Simulation summary

Calculations on cubic Li1 P1 Ru1 Zr1 (space group F-43m, cubic) with PET-OMAD-S (machine-learned potential) yield a longitudinal speed of sound in a polycrystal of 5.737 km/s, a transverse speed of sound in a polycrystal of 2.776 km/s and an elastic Debye temperature of 386.6 K.
Calculations on monoclinic Ge1 Si5 Sn6 (space group Cm, monoclinic) with GFN1-xTB (tight binding) yield a longitudinal speed of sound in a polycrystal of 4.324 km/s, a transverse speed of sound in a polycrystal of 2.080 km/s and an elastic Debye temperature of 231.5 K.
With PBEsol, we obtain for orthorhombic ordered ZnSe0.4S0.4Te0.2 (space group Imm2, orthorhombic) a longitudinal speed of sound in a polycrystal of 4.552 km/s, a transverse speed of sound in a polycrystal of 2.414 km/s and an elastic Debye temperature of 286.6 K.
With PET-OMAD-S (machine-learned potential), we obtain for cubic As1 Cs1 Rb2 (space group Fm-3m, cubic) a longitudinal speed of sound in a polycrystal of 2.377 km/s, a transverse speed of sound in a polycrystal of 1.322 km/s and an elastic Debye temperature of 130.8 K.